crystal	system	functional	remark	VRH bulk modulus [GPa]	isotropic aggregate shear modulus, (GV + GR)/2 [GPa]
polar orthorhombic Hf0.5Zr0.5O2 (space group 29) with cation-site Pb at 3.12% and compensating O vacancies on 1.56% of the O sublattice	stress-free, one quasi-random Zr16Hf15PbO63 cell	PBEsol	not checked against measurements	199	101